Compound  Symmetry  Theory  Na$_{2}$MgSe$_{2}$–Na$_{2}$MgS$_{2}$ mixing energy (P$\bar{4}$m2 endmembers as reference) [meV/atom]
orthorhombic Na$_{4}$Mg$_{2}$SeS$_{3}$  Fmm2, no. 42  PBEsol+D3(BJ)  0.565